First-principles data

Q: What does RPBE ΔSCF on r²SCAN+rVV10 geometries give for a surface O atom (bonded to 3 Mo, and to Si of the adsorbate; 0.3 Å above the adsorbate-free surface's top heavy atom) beside reacted SiHCl3 (split into Cl2HSi (on O) and Cl (on Mo)) on Mo(110), with half a layer of O in threefold hollows (2×1) (coverage 0.89 per nm²) (remark: its lab check passed, but had no case like this; other products may be lower)?
A: The core-level O 1s binding energy (from the Fermi level, calibrated to one measured line) is 531.85 eV.

Q: What does PBEsol ΔSCF on r²SCAN+rVV10 geometries give for an O atom (in CO; bonded to C) of reacted Mo(CO)6 (split into C5MoO5 (on Ni and Si) and CO (on Ni)) on clean (010) face of orthorhombic NiSi (Pnma, shortest axis b) (at a coverage of 0.89/nm²) (remark: its lab check passed, but had no case like this; the thin slab distorts; the surface is metastable, as it has a lower form; other products may be lower)?
A: The core-level O 1s binding energy (from the Fermi level, calibrated to one measured line) is 532.82 eV.

Q: What does RPBE ΔSCF on r²SCAN+rVV10 geometries give for an O atom (bonded to H and C) of intact adsorbed EtCOOH on bare Ru(0001) (coverage 0.99 per nm²) (remark: its lab check passed, but had no case like this)?
A: The core-level O 1s binding energy (from the Fermi level, calibrated to one measured line) is 533.12 eV.

Q: What does RPBE ΔSCF on r²SCAN+rVV10 geometries give for an O atom (in ClMoO2; bonded to Mo) of reacted MoO2Cl2 (split into ClMoO2 (on Co) and Cl (on Co)) on clean Co(0001) (at a coverage of 1.19/nm²) (remark: its lab check passed, but had no case like this; other products may be lower)?
A: The core-level O 1s binding energy (from the Fermi level, calibrated to one measured line) is 529.82 eV.

Task: estimate the r²SCAN ΔSCF on r²SCAN+rVV10 geometries result for a surface O atom (bonded to Al, and to Si of the adsorbate; level with the adsorbate-free surface's top heavy atom) beside reacted SiCl4 (split into Cl3Si (on O) and Cl (with no bond to the surface)) on AlN(101̄0) with 1 ML of OH on Al and 1 ML of H on N (1 ML = one per top-layer atom of that element) (at a coverage of 1.08/nm²) (remark: its lab check passed, but had no case like this; the surface is metastable, as it has a lower form; other products may be lower).
Answer: core-level O 1s binding energy (from the vacuum level of the adsorbate-free surface, calibrated to one measured line) 536.10 eV

Task: estimate the PBEsol ΔSCF on r²SCAN+rVV10 geometries result for an O atom (in C2H6AlO3; bonded to C and O; accepting an H bond from O) of the adsorbed product of the step O-AlMe2* + O3 → O-AlMe(CH2-OOOH)* (earlier: AlMe3 monomer binds at O-H and loses Me as CH4) on hydroxylated α-Al₂O₃(0001) termination with 15.3 μ-OH/nm² (at a coverage of 0.73/nm²) (remark: its lab check passed, but had no case like this; the product may have lower forms; less sure, as electrons probably drifted into a level that the hole pulls down).
Answer: core-level O 1s binding energy (from the vacuum level of the adsorbate-free surface, calibrated to one measured line) 537.52 eV and core-level O 1s binding-energy shift (relative to the substrate's own line) 3.17 eV

Task: estimate the HSE06 ΔSCF on r²SCAN+rVV10 geometries result for an O atom (bonded to C and Al, and to Si of the surface) of intact adsorbed AlMe2(OiPr) on dried a-SiO₂ slab with a free OH coverage of 1.4 nm⁻² and strained Si exposed at the surface (at a coverage of 0.69/nm²) (remark: its lab check passed, but had no case like this; one small patch, and a learned potential made the glass; the surface is metastable, as it has a lower form; at best metastable, as a reacted form is lower).
Answer: core-level O 1s binding energy (from the vacuum level of the adsorbate-free surface, calibrated to one measured line) 538.85 eV and core-level O 1s binding-energy shift (relative to the substrate's own line) 0.69 eV

Q: What does r²SCAN ΔSCF on r²SCAN+rVV10 geometries give for an O atom (in H2O4Ru; bonded to H and Ru, and to Si of the surface; one of 2 alike) of reacted RuO4 (split into Ru (on Si), 2 × OH (with H from the slab, on Si) and 2 × O (on Si)) on H-terminated Si(111) (one H per top-layer Si atom) (at a coverage of 0.87/nm²) (remark: its lab check passed, but had no case like this; other products may be lower)?
A: The core-level O 1s binding energy (from the vacuum level of the adsorbate-free surface, calibrated to one measured line) is 537.52 eV.

Q: What does PBEsol ΔSCF on r²SCAN+rVV10 geometries give for a surface O atom (bonded to 2 Hf, and to Hf of the adsorbate; accepting an H bond from O; 0.6 Å below the adsorbate-free surface's top heavy atom) beside intact adsorbed HfBr4 on hydroxylated monoclinic HfO₂ (1̄11) facet with 2.3 terminal OH and 2.3 μ-OH groups per nm² (at a coverage of 0.76/nm²) (remark: its lab check passed, but had no case like this; at best metastable, as a reacted form is lower; a bond of the surface opens)?
A: The core-level O 1s binding energy (from the vacuum level of the adsorbate-free surface, calibrated to one measured line) is 535.71 eV and the core-level O 1s binding-energy shift (relative to the substrate's own line) is 0.36 eV.

Q: What does HSE06 ΔSCF on r²SCAN+rVV10 geometries give for a surface O atom (bonded to H and Si; accepting an H bond from N, donating an H bond to N; level with the surface's top heavy atom; one of 9 alike) of β-Si₃N₄(0001) slab terminated by 6.0 OH and 6.0 NH per square nanometer of surface (remark: its lab check passed, but had no case like this; the surface is metastable, as it has a lower form)?
A: The core-level O 1s binding energy (from the vacuum level, calibrated to one measured line) is 537.83 eV.

Task: estimate the PBEsol ΔSCF on r²SCAN+rVV10 geometries result for a surface O atom (bonded to Ir, and to Si of the adsorbate; 0.8 Å above the adsorbate-free surface's top heavy atom) beside reacted trisilylamine (split into H4NSi3 (on Ir and O) and 5 × H (on Ir)) on (111) surface of iridium with 25% of its fcc hollows occupied by oxygen in a 2×2 superstructure (at a coverage of 0.98/nm²) (remark: its lab check passed, but had no case like this; other products may be lower).
Answer: core-level O 1s binding energy (from the Fermi level, calibrated to one measured line) 529.53 eV

Q: What does PBEsol ΔSCF on r²SCAN geometries give for an O atom (bonded to 4 Hf at 2.06 to 2.81 Å; 4.6 Å into the monoclinic HfO2(010) from the electrode's outer plane) in a stack of stack of HfO₂ (monoclinic, (010) orientation) between TiN(001) electrodes with its oxygen content raised by 7.5 atoms/nm² (remark: atoms' shifts narrowly missed their lab check; one small model of the interface; the oxide's binding energies are probably too high)?
A: The core-level O 1s binding energy (from the Fermi level, calibrated to one measured line) is 530.67 eV.